Calculations on interstitial O in amorphous InGaZnO4 of low density (4.75 g/cm³) (at a site where it rests at charge 0 as a peroxide ion, with O bonded to Zn at 1.92 Å, In at 2.20 Å, and O bonded to In at 2.14 Å, In at 2.31 Å) with DD-PBE0 (remark: a learned potential made the glass; not checked against measurements, and a related check on crystals missed; a single hole may be bound too weakly; one site in one model; includes a lasting rearrangement of the glass) yield a transition level below conduction band (0/-1) of 0.86 eV, a transition level below conduction band (-1/-2) of 1.79 eV, a transition level above valence band (0/-1) of 3.46 eV and a transition level above valence band (-1/-2) of 2.52 eV.